{"formula": "rutile IrO2", "case": "J ∥ [10-1] on (111), single crystal, Fuchs-Sondheimer-type diffuse surfaces with p = 0", "xc": "r2SCAN + a Boltzmann size-effect model", "remark": "not checked against measurements; its bulk resistivity comes from a calculation that missed its lab check", "square-wire resistivity at 295 K and 5 nm linewidth [μΩ cm]": 36.6, "square-wire resistivity at 295 K and 10 nm linewidth [μΩ cm]": 22.6, "square-wire resistivity at 295 K and 20 nm linewidth [μΩ cm]": 15.5}
{"formula": "CaCu5", "sg": "P6/mmm", "case": "(10-11) top surface, current in that plane and perpendicular to [-12-10], single crystal with fully diffuse surfaces", "xc": "r2SCAN + a Boltzmann size-effect model", "remark": "not checked against measurements; its bulk resistivity comes from a calculation that missed its lab check", "square-wire resistivity at 295 K and 5 nm linewidth [μΩ cm]": 29.1, "square-wire resistivity at 295 K and 10 nm linewidth [μΩ cm]": 17.2, "square-wire resistivity at 295 K and 20 nm linewidth [μΩ cm]": 11.2}
{"formula": "B19 MoRh", "case": "J ∥ [010] on (101), single crystal, Fuchs-Sondheimer-type diffuse surfaces with p = 0", "xc": "PBEsol + a Boltzmann size-effect model", "remark": "not checked against measurements; its bulk resistivity comes from a calculation that missed its lab check; the lattice has imaginary phonons at 295 K in one or more functionals", "square-wire resistivity at 295 K and 5 nm linewidth [μΩ cm]": 16.6, "square-wire resistivity at 295 K and 10 nm linewidth [μΩ cm]": 13.4, "square-wire resistivity at 295 K and 20 nm linewidth [μΩ cm]": 11.5}
{"formula": "Mo3B2", "sg": "P4/mbm", "case": "(110) top surface, current in that plane and perpendicular to [001], single crystal with fully diffuse surfaces", "xc": "r2SCAN + a Boltzmann size-effect model", "remark": "not checked against measurements; its bulk resistivity comes from a calculation that missed its lab check", "square-wire resistivity at 295 K and 5 nm linewidth [μΩ cm]": 34.4, "square-wire resistivity at 295 K and 10 nm linewidth [μΩ cm]": 26.4, "square-wire resistivity at 295 K and 20 nm linewidth [μΩ cm]": 22.5}
{"formula": "BTi", "sg": "Pnma", "case": "J ∥ [010] on (101), single crystal, Fuchs-Sondheimer-type diffuse surfaces with p = 0", "xc": "r2SCAN + a Boltzmann size-effect model", "remark": "not checked against measurements; its bulk resistivity comes from a calculation that missed its lab check", "square-wire resistivity at 295 K and 5 nm linewidth [μΩ cm]": 17.5, "square-wire resistivity at 295 K and 10 nm linewidth [μΩ cm]": 13.4, "square-wire resistivity at 295 K and 20 nm linewidth [μΩ cm]": 11.3}
{"formula": "B19 IrW", "sg": "Pmma", "case": "Fuchs–Sondheimer p = 0, no grain-boundary scattering, averaged over orientations", "xc": "PBEsol + a Boltzmann size-effect model", "remark": "not checked against measurements; its bulk resistivity comes from a calculation that missed its lab check", "square-wire resistivity at 295 K and 5 nm linewidth [μΩ cm]": 25.8, "square-wire resistivity at 295 K and 10 nm linewidth [μΩ cm]": 17.8, "square-wire resistivity at 295 K and 20 nm linewidth [μΩ cm]": 13.8, "square-wire resistivity at 295 K and 50 nm linewidth [μΩ cm]": 11.5}
{"formula": "YPd2Si2", "sg": "I4/mmm", "case": "(100) top surface, current in that plane and perpendicular to [010], single crystal with fully diffuse surfaces", "xc": "r2SCAN + a Boltzmann size-effect model", "remark": "not checked against measurements; its bulk resistivity comes from a calculation that missed its lab check", "square-wire resistivity at 295 K and 5 nm linewidth [μΩ cm]": 19.7, "square-wire resistivity at 295 K and 10 nm linewidth [μΩ cm]": 14.1, "square-wire resistivity at 295 K and 20 nm linewidth [μΩ cm]": 11.3}
{"formula": "Rh2P", "sg": "Fm-3m", "case": "averaged over orientations, single crystal with fully diffuse surfaces", "xc": "RPBE + a Boltzmann size-effect model", "remark": "not checked against measurements; its bulk resistivity comes from a calculation that missed its lab check", "square-wire resistivity at 295 K and 5 nm linewidth [μΩ cm]": 23.2, "square-wire resistivity at 295 K and 10 nm linewidth [μΩ cm]": 13.8, "square-wire resistivity at 295 K and 20 nm linewidth [μΩ cm]": 9.02, "square-wire resistivity at 295 K and 50 nm linewidth [μΩ cm]": 6.13}
{"formula": "Li2RhGa", "sg": "F-43m", "case": "(001) top surface, current along [110], single crystal with fully diffuse surfaces", "xc": "r2SCAN + a Boltzmann size-effect model", "remark": "not checked against measurements; its bulk resistivity comes from a calculation that missed its lab check", "square-wire resistivity at 295 K and 5 nm linewidth [μΩ cm]": 25.4, "square-wire resistivity at 295 K and 10 nm linewidth [μΩ cm]": 16.8, "square-wire resistivity at 295 K and 20 nm linewidth [μΩ cm]": 12.3}
{"formula": "CaNi2P2", "sg": "I4/mmm", "case": "J ∥ [1-10] on (111), single crystal, Fuchs-Sondheimer-type diffuse surfaces with p = 0", "xc": "r2SCAN + a Boltzmann size-effect model", "remark": "not checked against measurements; its bulk resistivity comes from a calculation that missed its lab check", "square-wire resistivity at 295 K and 5 nm linewidth [μΩ cm]": 47.0, "square-wire resistivity at 295 K and 10 nm linewidth [μΩ cm]": 33.0, "square-wire resistivity at 295 K and 20 nm linewidth [μΩ cm]": 25.5}
{"formula": "C40 TaSi2", "sg": "P6222", "case": "(10-10) top surface, current in that plane and perpendicular to [-12-10], single crystal with fully diffuse surfaces", "xc": "r2SCAN + a Boltzmann size-effect model", "remark": "not checked against measurements; its bulk resistivity comes from a calculation that missed its lab check", "square-wire resistivity at 295 K and 5 nm linewidth [μΩ cm]": 40.9, "square-wire resistivity at 295 K and 10 nm linewidth [μΩ cm]": 30.0, "square-wire resistivity at 295 K and 20 nm linewidth [μΩ cm]": 25.0}
{"formula": "CrB-type AlHf", "sg": "Cmcm", "case": "single-crystalline, (101) top surface, in-plane current with I ⟂ [10-1], specularity parameter p = 0 at all surfaces", "xc": "r2SCAN + a Boltzmann size-effect model", "remark": "not checked against measurements; its bulk resistivity comes from a calculation that missed its lab check", "square-wire resistivity at 295 K and 5 nm linewidth [μΩ cm]": 91.0, "square-wire resistivity at 295 K and 10 nm linewidth [μΩ cm]": 66.6, "square-wire resistivity at 295 K and 20 nm linewidth [μΩ cm]": 54.6}